formula & method & Sn-F distance (new bond in the first product) [Å] & Sn-F Mayer bond order (new bond in the first product) & Hirshfeld charge on the Sn in the first product [e] & H-C distance (new bond in the second product) [Å] & H-C Mayer bond order (new bond in the second product) \\
\hline
the gas-phase protolysis Sn(CH3)2F2 + HF → Sn(CH3)F3 + CH4 & ωB97X-D3(BJ) & 1.90 & 0.85 & 0.82 & 1.10 & 1.00 \\